Calculated properties

crystal  space group  functional  calculated energy gap [eV]
aluminium thiophosphate  P222  DFT-HSE06  3.7